Simulation summary

Q: What does PBEsol ΔSCF on r2SCAN+rVV10 geometries give for a Si atom (in SiH2; bonded to 2 H, and to 3 W of the surface) of reacted SiH3Cl (split into SiH3 (on W) and Cl (on W)) on adsorbate-free W (110) facet (adsorbed at an areal density of 0.88/nm²) (remark: its lab check passed, but had no case like this; other products may be lower)?
A: The Si 2p3/2 BE (vs. EF, one-point calibration to experiment) is 99.87 eV.

Q: What does r2SCAN+rVV10 give for the band of the symmetric C-H stretch of CH3 bonded to Ga (2 modes per cell) at the reacting site after the step O-SiMe3* + GaMe3 → O-GaMe2* + SiMe4 (earlier: SiMe3(NMe2) binds at O-H and loses NMe2 as HNMe2) on (101)-oriented alpha-cristobalite SiO2 with 4.9 Q3 Si-OH surface sites per nm² (A_cell = 1.6 nm²) (remark: not checked against measurements; the product may have lower forms)?
A: The per-cell infrared absorption intensity for light polarized normal to the surface is 3.0 km/mol.

Q: What does B3LYP-D4/C-PCM give for the third transition state in the aqueous cleavage of the Si-O bond of Si(OH)F2-OH by F⁻ (3 further explicit waters, etchant at 1 mol/L, associative path; at this point: Si-O breaks and H transfer)?
A: The d(Si–O) for the bond to the leaving group is 1.977 Å and the imag. freq. (abs. value) is 677 1/cm.

Task: estimate the PBEsol on HSE06 geometries result for a complex of substitutional Si on the Al site and substitutional Si on the Al site (SiAl–SiAl) in theta-alumina (charge +1, spin 1/2, on the Al site with 4 O at a mean 1.77 Å and the Al site with 4 O at a mean 1.77 Å, about Cs symmetry, nucleus: Al with 6 O at 1.86 to 2.06 Å, 3.43 Å from the atom with the most spin, mean of 2 alike) (remark: this charge is never the stable one).
Answer: ²⁷Al quadrupolar coupling constant 3.65 MHz and atomic spin population (Voronoi partitioning) 0.008 electrons

Q: What does r2SCAN give for substitutional Cu on the Si site (CuSi) in NbSi2 (niobium disilicide) in P6222, No. 180?
A: The net Bader charge of copper is -0.31 e, the local magnetic moment on Cu is 0 μB, the relaxation volume is 1.2 Å^3, the minimum Cu-Si distance is 2.50 Å and the minimum Cu-Nb distance is 2.67 Å.

Q: What does optB88-vdW//rev-vdW-DF2 give for HfH(cyclo[CCHCHCHCH])CpCl adsorbed on Hf/N-terminated HfN(100) (remark: the same calculation in rev-vdW-DF2 missed its lab check)?
A: The formation energy taking Hf(s), CH4(g), HCl(g) and H2(g) as the reference states is 4.63 eV.

Q: What does r2SCAN+rVV10//rev-vdW-DF2 give for SiClI3 on a tetragonal MoSi2(110) surface terminated by both Mo and Si atoms (remark: the same calculation in rev-vdW-DF2 missed its lab check on binding energies)?
A: The ΔG of adsorption at 200 °C and a pressure of 10 Pa, harmonic adsorbate model is -1.64 eV, the ΔG of adsorption at 300 °C and a pressure of 10 Pa, harmonic adsorbate model is -1.37 eV and the ΔG of adsorption at 400 °C and a pressure of 10 Pa, harmonic adsorbate model is -1.10 eV.

Task: estimate the rev-vdW-DF2 result for solid Al3(C6H18PSi2)3H6 (C6H18PSi2 has SMILES C[Si](C)(C)[P-][Si](C)(C)C) (molecular crystal, space group P63) (remark: this method missed its lab check on differences between like compounds; melting and decomposition are ignored; this method overstates metal-organics' vapor pressures, on average over tenfold; this functional's sublimation energies depend on the pseudopotentials).
Answer: log₁₀(P_sat/Pa) at 25 °C -10.1, log₁₀(P_sat/Pa) at 200 °C 0.6, log₁₀(P_sat/Pa) at 250 °C 2.3, log₁₀(P_sat/Pa) at 300 °C 3.7 and temperature at which the vapour pressure of the solid reaches 1 Torr 518 K

Task: estimate the non-spin-polarized r2SCAN+rVV10//rev-vdW-DF2 result for SiHCl3* → SiCl3* + H* on HfSi(210) (remark: the same calculation in rev-vdW-DF2 missed its lab check; these minima needn't be the lowest).
Answer: intrinsic forward barrier from the minimum immediately before the transition state 0.017 eV and intrinsic reverse barrier from the local minimum adjoining the transition state on the product side 0.341 eV

Q: What does r2SCAN+rVV10 give for the reaction Ta-O + CH3OH → Ta-OCH3 + H-O of one molecule with one Ta-O bond in amorphous Ta2O5 (at one 2.03 Å bond picked as typical, with the attacked Ta bonded to 6 O, and the leaving O to 3 Ta at angles of 130° and 135° to the bond) (remark: a learned potential made the glass; other bonds change too; the attacked bond doesn't fully break)?
A: The ΔE_ZPE at the TS (vs. free gas + empty glass) is 0.06 eV and the zero-point energy correction to the reaction energy (relative to the free gas and the empty glass) is 0.13 eV.

Task: estimate the r2SCAN+rVV10 result for the band of the bend of OH bonded to Ga and In (the highest in wavenumber of 5 such; one mode per cell) at the reacting site after the step O-SiH2(NEt2)* + H2O → O-SiH2(OH)* + HNEt2 (earlier: SiH2(NEt2)2 binds at O-H and loses NEt2 as HNEt2) on amorphous InGaZnO4 with 6.9 OH/nm² (A_cell = 1.2 nm²) (remark: not checked against measurements; one small patch, and a learned potential made the glass; the product may have lower forms).
Answer: per-cell infrared absorption intensity for light polarized normal to the surface 7.0 km/mol

Task: estimate the r2SCAN+rVV10//rev-vdW-DF2 result for the reaction HI* → H* + I* on Rh(111) precovered with 2.5 Me-amd per nm² (1.57 nm² cell, Me-amd: N,N'-dimethylacetamidinate) (remark: the same calculation in rev-vdW-DF2 missed its lab check on clean surfaces' barriers; any barrier to entering the layer is left out; the saddle is mainly another motion than the bond's breaking; the slab's lower magnetic state isn't used).
Answer: transition-state energy relative to the gas-phase reactant -0.88 eV

Q: What does G0W0@r2SCAN + r2SCAN relaxation energies give for substitutional Pt on the Al site (PtAl) in zinc blende aluminum phosphide in F-43m, No. 216 (remark: spin-orbit coupling matters here, and is left out; less sure for a partly filled d or f shell; not converged with the cell's size; not checked against measurements)?
A: The (+/0) CTL above the VBM is 0.88 eV.

Task: estimate the LAK on r2SCAN geometries result for an O atom (of a hydroxyl; neighbours Zn at 2.01 Å (which has 4 O), Zn at 2.13 Å (4 O), In at 2.28 Å (5 O); H at 1.031 Å; 1.03 Å from the defect) at interstitial H (charge -1; as a hydroxyl; nearest metals Zn at 2.3 Å, In at 2.5 Å, Zn at 2.5 Å, In at 2.7 Å and In at 3.0 Å) in amorphous In-Ga-Zn oxide (In:Ga:Zn = 3:1:1) (remark: such values missed their lab check; a learned potential made the glass; metals trap two of the electrons, and in HSE06 such forms are almost never as stable as charge +1).
Answer: NQCC C_Q for ¹⁷O -2.98 MHz and asymmetry ηQ of the quadrupole coupling tensor 0.60

Q: What does HSE06 + one-dimensional multiphonon theory give for a N interstitial defect (N_i) in ordered Hf0.5Zr0.5O2 in Pc, No. 7 (spin state with total moment 0 μB for defect charge +5 and 1 μB for defect charge +4, metastable form of the defect at charge +4) (remark: one charge is never the lowest (negative U); an unsure charge correction; the carrier changes its orbital on the way; one vibration describes it poorly; a lower structure may be missing; from an extrapolated curve; other routes probably dominate; near or past the s-wave limit, so it only shows fast capture; such values missed their lab check badly, and real capture can be far faster)?
A: The direct MPE electron capture cross section at 300 K (initial charge +5) is 3.6e-14 cm², the direct MPE electron capture cross section at 150 K (initial charge +5) is 8e-14 cm², the direct MPE electron capture cross section at 450 K (initial charge +5) is 2.1e-14 cm², the Cn (300 K, direct multiphonon capture, defect charge q = +5 before capture) is 3.1e-07 cm³/s and the Ea of the electron capture cross section around 300 K, defect initially in charge state +5 is -0.03 eV.

Task: estimate the LAK on r2SCAN geometries result for an O atom (bonded to 2 In, 1 Ga and 1 Zn; 3.14 Å from the defect) at interstitial H (charge -1; as a hydroxyl; nearest metals Zn at 2.3 Å, In at 2.6 Å, In at 2.6 Å, Zn at 2.9 Å and In at 3.0 Å) in amorphous InGaZnO_x (In/Ga/Zn molar ratio 4/1/1) (remark: such values missed their lab check; a learned potential made the glass; it may ionize in a larger cell; metals trap two of the electrons, and in HSE06 such forms are almost never as stable as charge +1).
Answer: NQCC C_Q for ¹⁷O -1.47 MHz